Computed values

hybrid DFT (HSE06) run on trigonal BaCaZn2Ge2 in P-3m1 finished: calculated bandgap = 0.00 eV
r2SCAN+rVV10 run on CaSnO3 in Cmcm (remark: doubtful: it includes the strain energy of another functional's geometry) finished: ΔE (vs. R-3 phase) = 4.84 meV/atom
DFT (PBEsol) run on CaSn2Se3 in Immm (remark: doubtful) finished: ⟨ε_∞⟩ = 19.60, mean long-wavelength refractive index = 4.427
SCAN+rVV10 run on HfNb2Te6 in P-31m finished: heat of formation = -0.55 eV/atom
PET-OMAD-S (machine-learned potential) run on CuZn2AlS4 in I-42m finished: softest optical mode frequency at q = 0 (negative if unstable) = 85.95 1/cm, orientation-averaged phonon thermal conductivity at 300 K = 14.26 W/m-K, phonon thermal conductivity κ_ph in the plane normal to c at 300 K = 14.28 W/m-K, c-axis lattice thermal conductivity at 300 K = 14.21 W/m-K, average κ_L at 300 K (isotopically pure) = 14.54 W/m-K
rVV10 run on triclinic AuGaTe2 in P1, -1% (001) biaxial strain finished: strain energy = 1.242 meV/atom, avg. in-plane stress (+ = tension) = -0.662 GPa
PET-OMat-S (machine-learned potential) run on orthorhombic divanadium nitride (V2N) in Pnnm finished: compression modulus = 247 GPa
PBEsol+D3(BJ) run on Rb2SeBr4 in I4/mmm finished: hole effective mass (harmonic mean over directions) = 5.152 m_0